Compound; System; Method; ZPE [eV]
gaseous TiCpBr3⁻; doublet, anion of: tribromo(cyclopentadienyl)titanium; ωB97X-D3(BJ); 2.383
gaseous HfCp(OMe)⁺; doublet, cation of: (cyclopentadienyl)(methoxo)hafnium; ωB97X-D3(BJ); 3.461